DFT results

Q: What does scalar-relativistic r2SCAN give for the isolated neutral O–Mg diatomic system (screened-to-unscreened ratio of the internuclear potential, for the lowest state found) (remark: not checked against measurements)?
A: The screening function (0.7 Å apart) is 0.0448, the screening function (0.8 Å apart) is 0.0332, the screening function (0.9 Å apart) is 0.0250, the screening function (1 Å apart) is 0.0177, the screening function (1.1 Å apart) is 0.0111 and the screening function (1.2 Å apart) is 0.00603.

Task: estimate the scalar-relativistic r2SCAN result for the isolated neutral Ge–I diatomic system (screened-to-unscreened ratio of the internuclear potential, for the lowest state found) (remark: not checked against measurements).
Answer: screening function (0.7 Å apart) 0.0235, screening function (0.8 Å apart) 0.0163, screening function (0.9 Å apart) 0.0113, screening function (1 Å apart) 0.00784, screening function (1.1 Å apart) 0.00557 and screening function (1.2 Å apart) 0.00402

Q: What does scalar-relativistic r2SCAN give for the isolated neutral Rh–Hg diatomic system (screened-to-unscreened ratio of the internuclear potential, for the lowest state found) (remark: not checked against measurements)?
A: The screening function (1.5 Å apart) is 0.000964, the screening function (1.6 Å apart) is 0.000663, the screening function (1.8 Å apart) is 0.000294, the screening function (2 Å apart) is 0.000112, the screening function (2.2 Å apart) is 2.07e-05 and the screening function (2.4 Å apart) is -1.56e-05.

Task: estimate the scalar-relativistic r2SCAN result for the isolated neutral Co–Ir diatomic system (screened-to-unscreened ratio of the internuclear potential, for the lowest state found) (remark: not checked against measurements; r2SCAN's free Co atom has a configuration that isn't the lowest in CCSD(T); lacks spin-orbit coupling, which matters here).
Answer: screening function (1.6 Å apart) 0.000169, screening function (1.8 Å apart) -9.45e-05 and screening function (2 Å apart) -0.000192

Q: What does scalar-relativistic r2SCAN give for an isolated pair of neutral O and Rb atoms (lowest electronic state found, the interaction energy over the bare nuclei's repulsion) (remark: not checked against measurements)?
A: The screening function (0.45 Å apart) is 0.0896, the screening function (0.5 Å apart) is 0.0740, the screening function (0.6 Å apart) is 0.0518, the screening function (0.7 Å apart) is 0.0360, the screening function (0.8 Å apart) is 0.0241 and the screening function (0.9 Å apart) is 0.0158.

Q: What does scalar-relativistic r2SCAN give for a pair of neutral Sr atoms in vacuum (screened-to-unscreened ratio of the internuclear potential, for the lowest state found) (remark: not checked against measurements)?
A: The screening function (0.3 Å apart) is 0.132, the screening function (0.35 Å apart) is 0.103, the screening function (0.4 Å apart) is 0.0818, the screening function (0.45 Å apart) is 0.0671, the screening function (0.5 Å apart) is 0.0545 and the screening function (0.6 Å apart) is 0.0353.

Q: What does scalar-relativistic r2SCAN give for the isolated neutral Ca–Y diatomic system (screened-to-unscreened ratio of the internuclear potential, for the lowest state found) (remark: not checked against measurements)?
A: The screening function (1.2 Å apart) is 0.00666, the screening function (1.3 Å apart) is 0.00494, the screening function (1.4 Å apart) is 0.00366, the screening function (1.5 Å apart) is 0.00270, the screening function (1.6 Å apart) is 0.00197 and the screening function (1.8 Å apart) is 0.00103.

Q: What does scalar-relativistic r2SCAN give for the isolated neutral Cs–Tl diatomic system (screened-to-unscreened ratio of the internuclear potential, for the lowest state found) (remark: not checked against measurements)?
A: The screening function (0.9 Å apart) is 0.00844, the screening function (1 Å apart) is 0.00597 and the screening function (1.1 Å apart) is 0.00425.

Q: What does scalar-relativistic r2SCAN give for the isolated neutral Zn–Ta diatomic system (screened-to-unscreened ratio of the internuclear potential, for the lowest state found) (remark: not checked against measurements; lacks spin-orbit coupling, which matters here)?
A: The screening function (1 Å apart) is 0.00499, the screening function (1.1 Å apart) is 0.00344, the screening function (1.2 Å apart) is 0.00238, the screening function (1.3 Å apart) is 0.00166, the screening function (1.4 Å apart) is 0.00116 and the screening function (1.5 Å apart) is 0.000820.

Task: estimate the scalar-relativistic r2SCAN result for the isolated neutral O–Cl diatomic system (screened-to-unscreened ratio of the internuclear potential, for the lowest state found) (remark: not checked against measurements).
Answer: screening function (0.8 Å apart) 0.0279, screening function (0.9 Å apart) 0.0163, screening function (1 Å apart) 0.00885, screening function (1.1 Å apart) 0.00408, screening function (1.2 Å apart) 0.00110 and screening function (1.3 Å apart) -0.000701

Q: What does scalar-relativistic r2SCAN give for the isolated neutral Sc–Sn diatomic system (screened-to-unscreened ratio of the internuclear potential, for the lowest state found) (remark: not checked against measurements)?
A: The screening function (2 Å apart) is 0.000180, the screening function (2.2 Å apart) is -7.09e-05 and the screening function (2.4 Å apart) is -0.000232.

Q: What does scalar-relativistic r2SCAN give for the isolated neutral Rb–Cd diatomic system (screened-to-unscreened ratio of the internuclear potential, for the lowest state found) (remark: not checked against measurements)?
A: The screening function (3.5 Å apart) is -9.45e-06.

Q: What does scalar-relativistic r2SCAN give for the isolated neutral P–Bi diatomic system (screened-to-unscreened ratio of the internuclear potential, for the lowest state found) (remark: not checked against measurements)?
A: The screening function (0.7 Å apart) is 0.0246, the screening function (0.8 Å apart) is 0.0172 and the screening function (0.9 Å apart) is 0.0121.

Q: What does scalar-relativistic r2SCAN give for the isolated neutral P–Ru diatomic system (screened-to-unscreened ratio of the internuclear potential, for the lowest state found) (remark: not checked against measurements)?
A: The screening function (0.5 Å apart) is 0.0644, the screening function (0.6 Å apart) is 0.0442, the screening function (0.7 Å apart) is 0.0314, the screening function (0.8 Å apart) is 0.0224, the screening function (0.9 Å apart) is 0.0156 and the screening function (1 Å apart) is 0.0105.

Q: What does scalar-relativistic r2SCAN give for an isolated pair of neutral Cd and Lu atoms (lowest electronic state found, the interaction energy over the bare nuclei's repulsion) (remark: not checked against measurements)?
A: The screening function (2.6 Å apart) is 5.22e-06 and the screening function (2.8 Å apart) is -1.37e-05.

Task: estimate the scalar-relativistic r2SCAN result for the isolated neutral Ar–Cs diatomic system (screened-to-unscreened ratio of the internuclear potential, for the lowest state found) (remark: not checked against measurements).
Answer: screening function (2 Å apart) 0.00112, screening function (2.2 Å apart) 0.000660, screening function (2.4 Å apart) 0.000377, screening function (2.6 Å apart) 0.000210, screening function (2.8 Å apart) 0.000114 and screening function (3 Å apart) 6.12e-05